compound  symmetry  system  functional  result
orthorhombic HgCu2GeS2Te2  Fmm2  (110) surface plane, d_slab = 5.8 Å  MACE-MPA-0 (machine-learned potential)  surface energy 0.17 J/m²
monoclinic AuIrTi  C2/m  -  PBEsol  density of states within about 0.4 eV of the Fermi level 0.608 states/eV per atom
rhombohedral Ge2Te3  R-3m  nanosheet, 2-layer  r²SCAN+rVV10  calculated band gap 0.00 eV
orthorhombic Sn2AuAgSc2S8  Imm2  -  PBEsol  volume 21.5 Å³ per atom